Q: What does r2SCAN+rVV10//rev-vdW-DF2 give for the reaction Ru(PF3)5(g) + 15/2 N2H4(g) → Ru(s) + 15/2 N2(g) + 5 PH3(g) + 15 HF(g) (remark: this method missed its lab check, putting depositions too far uphill)?
A: The electronic reaction energy is 10.05 eV, the reaction free energy with each gas at 1 bar (200 °C) is -5.91 eV, the reaction free energy with each gas at 1 bar (300 °C) is -8.68 eV and the reaction free energy with each gas at 1 bar (400 °C) is -11.46 eV.